When Sn2Ge3 [C2/m] is calculated with DFT (PBE), the E$_f$ is 0.0 eV per atom. We ran DFT (PBEsol) on CrSe$_2$Ti [P-3m1, trigonal] and found that its E$_f$ is -0.7 eV per atom.